Crystal & System & Theory & Magnetisation integrated within the Cl's atomic spheres at t = 13.14 fs [μ_B] & Magnetisation integrated within the Cl's atomic spheres at t = 25 fs [μ_B] & Magnetisation integrated within the Cl's atomic spheres at t = 42.73 fs [μ_B] & Magnetisation integrated within the Cl's atomic spheres at t = 65.66 fs [μ_B] & Magnetisation integrated within the Cl's atomic spheres at t = 92.35 fs [μ_B] \\
\hline
bare p(2×2) buckled-dimer (100) surface of germanium modified by adding 3.1 chlorine atoms per square nanometer & recoil ejection of Cl from the surface, outermost Cl atom with 1 Cl-Ge bond to the surface, 4.041 eV recoil along the outward surface normal, 1.28 nm² cell, 0 K, single trajectory & r2SCAN molecular dynamics & 0.00 & 0.00 & 0.00 & 0.41 & 0.45 \\